CH3NHCHCH2* on Ru(0001); rev-vdW-DF2 (remark: this method missed its lab check on binding energies); Gibbs adsorption energy within the harmonic approximation at 200 °C and 10 Pa -0.71 eV; Gibbs adsorption energy within the harmonic approximation at 300 °C and 10 Pa -0.41 eV; Gibbs adsorption energy within the harmonic approximation at 400 °C and 10 Pa -0.12 eV
BF3* on Mo(111); rev-vdW-DF2 (remark: this method missed its lab check on binding energies); Gibbs adsorption energy within the harmonic approximation at 200 °C and 10 Pa 0.01 eV; Gibbs adsorption energy within the harmonic approximation at 300 °C and 10 Pa 0.25 eV; Gibbs adsorption energy within the harmonic approximation at 400 °C and 10 Pa 0.49 eV
CH3NH2 adsorbed on the Ni/Si termination of NiSi(111); r2SCAN+rVV10//rev-vdW-DF2 (remark: the same calculation in rev-vdW-DF2 missed its lab check on binding energies); Gibbs adsorption energy within the harmonic approximation at 200 °C and 10 Pa -0.42 eV; Gibbs adsorption energy within the harmonic approximation at 300 °C and 10 Pa -0.17 eV; Gibbs adsorption energy within the harmonic approximation at 400 °C and 10 Pa 0.07 eV
CH3N(CH3)CH2CHCH2 adsorbed on θ-CuAl2(001) with Al termination; r2SCAN+rVV10//rev-vdW-DF2 (remark: the same calculation in rev-vdW-DF2 missed its lab check on binding energies); Gibbs adsorption energy within the harmonic approximation at 200 °C and 10 Pa -0.52 eV; Gibbs adsorption energy within the harmonic approximation at 300 °C and 10 Pa -0.21 eV; Gibbs adsorption energy within the harmonic approximation at 400 °C and 10 Pa 0.09 eV
AlH3(N(CH3)3) adsorbed on Al/Rh-terminated RhAl(110); optB88-vdW//rev-vdW-DF2 (remark: the same calculation in rev-vdW-DF2 missed its lab check on binding energies); Gibbs adsorption energy within the harmonic approximation at 200 °C and 10 Pa -1.72 eV; Gibbs adsorption energy within the harmonic approximation at 300 °C and 10 Pa -1.46 eV; Gibbs adsorption energy within the harmonic approximation at 400 °C and 10 Pa -1.20 eV
CH2CCH2 adsorbate on a Mo/Si-terminated (110) slab of tetragonal MoSi2; rev-vdW-DF2 (remark: this method missed its lab check on binding energies); Gibbs adsorption energy within the harmonic approximation at 200 °C and 10 Pa -1.09 eV; Gibbs adsorption energy within the harmonic approximation at 300 °C and 10 Pa -0.81 eV; Gibbs adsorption energy within the harmonic approximation at 400 °C and 10 Pa -0.53 eV
surface-bound SiBr3I on silicon-terminated C54-TiSi2(111); rev-vdW-DF2 (remark: this method missed its lab check on binding energies); Gibbs adsorption energy within the harmonic approximation at 200 °C and 10 Pa 0.79 eV; Gibbs adsorption energy within the harmonic approximation at 300 °C and 10 Pa 1.05 eV; Gibbs adsorption energy within the harmonic approximation at 400 °C and 10 Pa 1.31 eV
adsorbed cyclo[CH(CH3)CH2CH2CH2CH2] on the Si-terminated PtSi(011) surface (axes b < a < c); optB88-vdW//rev-vdW-DF2 (remark: the same calculation in rev-vdW-DF2 missed its lab check on binding energies); Gibbs adsorption energy within the harmonic approximation at 200 °C and 10 Pa 0.57 eV; Gibbs adsorption energy within the harmonic approximation at 300 °C and 10 Pa 0.82 eV; Gibbs adsorption energy within the harmonic approximation at 400 °C and 10 Pa 1.06 eV
SiHCl3(ads) on CoSi2(111) with Si termination; optB88-vdW//rev-vdW-DF2 (remark: the same calculation in rev-vdW-DF2 missed its lab check on binding energies); Gibbs adsorption energy within the harmonic approximation at 200 °C and 10 Pa 0.69 eV; Gibbs adsorption energy within the harmonic approximation at 300 °C and 10 Pa 0.92 eV; Gibbs adsorption energy within the harmonic approximation at 400 °C and 10 Pa 1.15 eV
HCHO adsorbed on the Al/Sc termination of Al3Sc(111); rev-vdW-DF2 (remark: this method missed its lab check on binding energies); Gibbs adsorption energy within the harmonic approximation at 200 °C and 10 Pa -0.89 eV; Gibbs adsorption energy within the harmonic approximation at 300 °C and 10 Pa -0.63 eV; Gibbs adsorption energy within the harmonic approximation at 400 °C and 10 Pa -0.37 eV
CH3NCH2 on Ni-terminated delta-Ni2Si(100) (axes b < a < c); RPBE//rev-vdW-DF2 (remark: the same calculation in rev-vdW-DF2 missed its lab check on binding energies); Gibbs adsorption energy within the harmonic approximation at 200 °C and 10 Pa 0.44 eV; Gibbs adsorption energy within the harmonic approximation at 300 °C and 10 Pa 0.68 eV; Gibbs adsorption energy within the harmonic approximation at 400 °C and 10 Pa 0.92 eV
cyclo-CH2CH2CH2CHCH adsorption structure on Ir(111); rev-vdW-DF2 (remark: this method missed its lab check on binding energies); Gibbs adsorption energy within the harmonic approximation at 200 °C and 10 Pa -0.19 eV; Gibbs adsorption energy within the harmonic approximation at 300 °C and 10 Pa 0.10 eV; Gibbs adsorption energy within the harmonic approximation at 400 °C and 10 Pa 0.38 eV